Task: estimate the r²SCAN result for substitutional N at the O site in amorphous InGaZnO₄ (charge +1, as N bonded to an O, with O bonded to Zn at 1.91 Å, Ga at 2.12 Å, and N bonded to Ga at 1.89 Å, Zn at 2.01 Å, In at 2.21 Å) (remark: a learned potential made the glass).
Answer: O–N bond length 1.499 Å, highest harmonic wavenumber of the defect with the host atoms frozen 829 1/cm, QTAIM charge of that O atom -0.89 e and QTAIM charge of that N atom -0.88 e

Task: estimate the LDA on r²SCAN+rVV10 geometries result for an m-Hf₀.₅Zr₀.₅O₂ (1̄01) slab in vacuum (P21/c, 8 cation layers) (Hf/Zr/Hf/Zr plane sequence, 1 O replaced per side per 35 Å² cell, with 2 F for every O removed) (remark: not checked against measurements).
Answer: surface energy (mean of both faces, relative to the crystal and free HF and H2O at 0 K) 0.39 J/m², E − E_ref (ref.: bulk monoclinic P21/c with isolated HF and H₂O at 0 K) 107.8 meV per cation, ΔE_rxn per O exchanged for 2 F (clean-slab reference, HF consumed, H₂O formed, negative if favored) -2.588 eV and magnitude of the vacuum potential step across the slab 0.00 eV

Q: What does ωB97M-V/C-PCM//B3LYP-D4 with no outer waters and a literature proton hydration energy give for the aqueous half-reaction [Co(NH3)3(H2O)3]³⁺ + e⁻ ⇌ [Co(NH3)3(H2O)3]²⁺ (remark: the same calculation in ωB97M-V/SMD missed its lab check; a species may have a lower form)?
A: The standard electrode potential vs SHE is 2.06 V.

Task: estimate the scalar-relativistic LDA result for an isolated pair of neutral Zn and Kr atoms (lowest electronic state found, head-on collision, by centre-of-mass energy) (remark: not checked against measurements).
Answer: internuclear separation at closest approach for E = 1 eV 2.286 Å, internuclear separation at closest approach for E = 3 eV 1.955 Å, internuclear separation at closest approach for E = 10 eV 1.613 Å, internuclear separation at closest approach for E = 30 eV 1.328 Å, internuclear separation at closest approach for E = 100 eV 1.037 Å and internuclear separation at closest approach for E = 300 eV 0.809 Å

Q: What does r²SCAN with HSE06 band edges give for Co at an interstitial site in monoclinic hafnium dioxide [No. 14] (remark: a lower state may be missing; less sure for a partly filled d or f shell; an unsure finite-size correction; the host's gap may be too narrow)?
A: The ε(2+/3+) − E_v is 1.22 eV and the E_c − ε(2+/3+) is 4.47 eV.

Q: What does r²SCAN give for an O atom (bonded to 1 In and 2 Ga; 3.76 Å from the defect) at an O vacancy (charge 0; the missing O was bonded to 1 In and 2 Ga; nearest metals Ga at 1.6 Å, Ga at 1.8 Å, In at 2.2 Å, Ga at 3.2 Å and Ga at 3.5 Å) in amorphous In-Ga oxide (In:Ga = 1:2) (remark: such values missed their lab check; a learned potential made the glass)?
A: The ¹⁷O quadrupole coupling constant (C_Q) is -4.86 MHz and the η_Q is 0.42.

Q: What does ωB97M-V//PBE0-D3(BJ) give for the gas-phase reaction Ru(CO)4(NCMe) → Ru(CO)3(NCMe) + CO (NCMe: acetonitrile) (remark: this method missed its lab check)?
A: The DH_298 (bond dissociation enthalpy) is 107.1 kJ/mol, the ΔG (298 K, 1 bar) is 58 kJ/mol, the ΔG (500 K, 1 bar) is 24 kJ/mol and the ΔG (700 K, 1 bar) is -10 kJ/mol.

Q: What does LC-ωPBE-D3(BJ)/SMD//B3LYP-D4 give for the reaction in water from reactants SiF₃(CH₃) and H₃PO₄ to products CH₄ and SiF₃(OP(O)(OH)₂) (1 M in pure H2O, no dissociation, no explicit solvent waters) (remark: checked against only a few measurements)?
A: The change in Gibbs energy on reaction at 25 °C is -53.2 kJ/mol.

Q: What does rev-vdW-DF2//r²SCAN+rVV10 give for H₂O₂ on Si(100)-(2×1) with each dimer atom capped by a single H (not dissociated, surface concentration 0.85E14 cm-2) (remark: not checked against measurements; at best metastable, as a reacted form is lower in r2SCAN+rVV10)?
A: The adsorption energy (negative if bound) is -0.27 eV.

Q: What does RPBE//rev-vdW-DF2 give for the elementary step Ta(NH₂)Cl₂* → Ta(NH₂)Cl* + Cl* on the N-terminated (101̄1) surface of ε-phase TaN (remark: this method puts whole depositions too far uphill)?
A: The reaction energy with each species adsorbed separately is -0.57 eV.

Task: estimate the r²SCAN+rVV10//rev-vdW-DF2 result for N-adsorbed γ-TiAl(110), Al-terminated (periodic surface cell of 1.37 square nanometres) (remark: not checked against measurements; lies above a mixture of thinner and denser layers in rev-vdW-DF2; the slab's lower magnetic state isn't used).
Answer: mean formation energy per adsorbate at 4.4 per nm², against N₂(g) -1.93 eV

Task: estimate the DD-RSH-CAM result for Ca replacing Ta in B-tantalum(V) oxide [No. 15].
Answer: distance between Ca and its nearest neighbor O in the -1 charge state 2.12 Å, Ca off-site displacement, q = -1 0.32 Å, distance between Ca and its nearest neighbor O in the -2 charge state 2.16 Å, Ca off-site displacement, q = -2 0.15 Å, distance between Ca and its nearest neighbor O in the -3 charge state 2.14 Å and Ca off-site displacement, q = -3 0.09 Å

Q: What does CCSD(T)//PBE0-D3(BJ) give for the gas-phase reaction GaH2(OH) → GaH + H2O (remark: not checked against measurements)?
A: The one-step activation enthalpy at 298 K is 244.0 kJ/mol.

Q: What does r²SCAN give for an O atom (bonded to 2 In and 1 Ga; to 2 In, 1 Ga and 1 Zn without the defect; 3.50 Å from the defect) at interstitial H (charge -1; as a hydroxyl; nearest metals Ga at 2.4 Å, Ga at 2.5 Å, In at 2.6 Å, Ga at 2.7 Å and In at 2.9 Å) in amorphous In-Ga-Zn oxide (In:Ga:Zn = 1:4:1) (remark: such values missed their lab check; a learned potential made the glass; metals trap two of the electrons, and in HSE06 such forms are almost never as stable as charge +1; includes a lasting rearrangement of the glass)?
A: The ¹⁷O quadrupole coupling constant (C_Q) is 6.12 MHz and the η_Q is 0.38.

Task: estimate the LDA on PBEsol geometries result for amorphous RuSi (a-RuSi) (melt-and-quench method) (remark: a learned potential made the glass).
Answer: total DOS per atom at the Fermi energy 0.44 states/(eV atom) and energy above the Pm-3m crystal 0.271 eV/atom

Task: estimate the rev-vdW-DF2//r²SCAN+rVV10 result for the reaction Y* + 3 Hacac(g) → Y vacancy holding 3 H + Y(acac)3(g) at a top Y atom (originally bonded to 5 O) on bare (111) facet of bixbyite-structured Y₂O₃ (in-plane supercell area: 1.94 nm2) (remark: r2SCAN+rVV10 missed its lab check on which materials etch).
Answer: overall reaction energy per atom removed -1.46 eV

Task: estimate the ωB97M-V//r²SCAN+rVV10 with a CCSD(T) cluster correction result for the etch step (*N)2(*NH)Si(OH) + HCOOH(g) → (*N)2Si(OCHO)(OH)···*NH2 (HCOOH adding across the Si-N back bond (to *NH)) on β-Si₃N₄(0001) terminated with 6.0 NH₂/nm² and 6.0 NH/nm² (in-plane supercell area: 1.50 nm2) (remark: not checked against measurements).
Answer: E_ads before reaction (negative = bound) -0.71 eV

Task: estimate the HSE06 on r²SCAN+rVV10 geometries result for a 3-layer WSe₂ slab with the stacking sequence AbA BcB CaC (registry given bottom first, anions in caps) (remark: not checked against measurements).
Answer: calculated bandgap energy 1.77 eV

Q: What does r²SCAN give for t-HfO₂:Ca (P42/nmc) with 6.25% Ca on the cation sublattice and 3.12% charge-compensating V_O on the O sublattice (lattice-matched to the polar phase's (111) plane under +2% biaxial strain, own minimum-energy orientation, cation disorder from a single Hf₃₀Ca₂O₆₂ SQS) (remark: not checked against measurements; the tetragonal cell is distorted, and is tetragonal only on average)?
A: The one third of the trace of the optical dielectric tensor is 4.60.

Q: What does r²SCAN+rVV10 give for an adatom of Sn on free-standing monolayer 2H-MoS2?
A: The preferred charge state when the Fermi level lies at the middle of the band gap is 1 e.

Task: estimate the rev-vdW-DF2 result for the reaction Al(acac)(CH3)2* → Al(acac)(CH3)* + CH3* on Al/Co-terminated CoAl(110) (acac: acetylacetonate) (remark: this method puts whole depositions too far uphill; the program warned about an electronic state).
Answer: reaction energy with each species adsorbed separately -0.42 eV

Q: What does DFT-LDA give for t-Hf₀.₅Zr₀.₅O₂:Ni (P42/nmc) with 9.38% Ni on the cation sublattice and 4.69% charge-compensating V_O on the O sublattice (no applied stress, one SQS realization with cell contents Zr₁₅Hf₁₄Ni₃O₆₁) (remark: the same calculation in r2SCAN+rVV10 missed its lab check; the tetragonal cell is distorted, and is tetragonal only on average)?
A: The mean static relative permittivity at constant strain is 29.4, the ε_min^S (static, smallest principal value) is 21.1, the intermediate principal static κ at fixed strain is 30.9 and the largest principal static relative permittivity ε^S is 36.1.

Q: What does r²SCAN+rVV10 give for SiH₂Cl₂(ads) on a-Al₂O₃, OH site density 7.2 /nm² (not dissociated, surface concentration 0.90E14 cm-2) (remark: one small patch, and a learned potential made the glass; the surface is metastable, as it has a lower form; a bond of the surface opens)?
A: The sum of the net atomic Bader charges over the adsorbate is 0.02 e and the vacuum-level change caused by the adsorbate is 0.45 eV.

Task: estimate the optB88-vdW//rev-vdW-DF2 result for the reaction SiBr2CH3* → CH3* + SiBr2* on Si-terminated tetragonal MoSi2(112) (remark: the same calculation in rev-vdW-DF2 missed its lab check).
Answer: barrier height from the adsorbed reactant to the transition state 1.78 eV

Q: What does r²SCAN on r²SCAN+rVV10 geometries give for the reaction Si-CH3 + HF → Si-F + CH4 of one molecule with one Si-CH3 bond in amorphous carbon-doped silicon oxide (SiCOH) with a methyl/Si molar ratio of unity (represented by Si₂₂C₂₂O₃₃H₆₆) (a single 1.85 Å bond, picked for its low product energy, between the attacked Si (bound to 3 O, 1 C) and the leaving C (bound to 3 H, 1 Si, angles to the bond 110°, 110°, 113°)) (remark: the same calculation in r2SCAN+rVV10 missed its lab check on reaction energies; the glass is a bond-switching model)?
A: The energy change on reaction (starting from the free gas and the empty glass, by-product lost to the gas phase, negative if energetically favoured) is -1.86 eV.

Task: estimate the LDA on PBEsol geometries result for randomly distributed P_Al substitutional defects in Al (aluminium) [No. 225] (5.8 defects per 100 lattice sites).
Answer: g(E_F), electronic density of states per atom at the Fermi level 0.39 states/(eV atom)

Q: What does r²SCAN+rVV10 give for polar orthorhombic (Pca21) Hf0.5Zr0.5O2 with Ga on 12.5% of the cation sites and compensating vacancies on 3.12% of the O sites ((111) film at 0% biaxial strain, one quasi-random Hf14Zr14Ga4O62 cell)?
A: The ECN(Ga) is 5.1, the mean bond distance of Ga to its bonded neighbours is 1.961 Å, the ECN(Hf) is 6.4, the mean bond distance of Hf to its bonded neighbours is 2.117 Å, the ECN(Zr) is 6.4 and the mean bond distance of Zr to its bonded neighbours is 2.130 Å.

Q: What does transition-state theory on r²SCAN+rVV10 give for the reaction MoOF3* + H2 → MoHF3(OH)* on amorphous SiO2 with 4.1 OH per nm², carrying the product of O-H* + MoOF4 → O-MoOF3* + HF (1.45 nm² cell, gas at 10 Pa) (remark: not checked against measurements; one patch of a glass that a learned potential made; the product can fall back, so it assumes a further step that takes 1 s; the slab has a lower form; with estimated vibrations)?
A: The log10 of the net turnover frequency in s⁻¹ at 150 °C, neglecting competing reactions is -27.1, the log10 of the net turnover frequency in s⁻¹ at 250 °C, neglecting competing reactions is -24.1, the log10 of the net turnover frequency in s⁻¹ at 350 °C, neglecting competing reactions is -22.1 and the log10 of the net turnover frequency in s⁻¹ at 450 °C, neglecting competing reactions is -20.7.

Q: What does HSE give for ZrO₂:Co (3.12 cat%) in the monoclinic P21/c phase with compensating V_O on 1.56% of sites (no applied stress, one SQS realization with cell contents Zr₃₁CoO₆₃) (remark: not checked against measurements)?
A: The one third of the trace of the optical dielectric tensor is 4.48.

Task: estimate the RPBE result for a lone Cu adatom on two epitaxial W monolayers strained to the in-plane lattice of the underlying Mo(110) (remark: not checked against measurements; the added element's arrangement is assumed).
Answer: lowest hopping diffusion barrier 0.251 eV

Task: estimate the GGA-PBEsol result for Zr-doped Pca21 HfO₂, 25% of cation sites, with (010)-layered dopants occupying adjacent cation planes in sequence (uniform P → −P switching, polar ↔ spacer layer conversion, unstressed Hf₂₄Zr₈O₆₄ cell) (remark: the same calculation in r2SCAN+rVV10 missed its lab check; another path to the same state is lower; real films switch at far lower fields).
Answer: E_c (intrinsic, max. path slope, forward) 17.0 MV/cm and theoretical intrinsic coercivity from the steepest slope of the polarization-reversal path, backward 16.9 MV/cm

Q: What does a mean-field microkinetic model on RPBE//rev-vdW-DF2 (worse than guessing on published processes) give for NbSi₂ thermal ALD with alternating NbF₅ and Si₃H₈ pulses, NbF₅ first, on Si-terminated NbSi₂(101̄2) (doses: 10 Pa for 2 s then 100 Pa for 10 s, with 5 s purges) (remark: this model missed its lab check; saturation is unsure, as dense layers rebuild the surface; no growth of NbSi2; that may be false, as this functional puts deposition too far uphill)?
A: The net growth per cycle of niobium at a deposition temperature of 100 °C is 0.00 atoms/nm², the net growth per cycle of silicon at a deposition temperature of 100 °C is 0.00 atoms/nm², the net growth per cycle of niobium at a deposition temperature of 200 °C is 0.00 atoms/nm², the net growth per cycle of silicon at a deposition temperature of 200 °C is 0.00 atoms/nm², the net growth per cycle of niobium at a deposition temperature of 300 °C is 0.00 atoms/nm² and the net growth per cycle of silicon at a deposition temperature of 300 °C is 0.00 atoms/nm².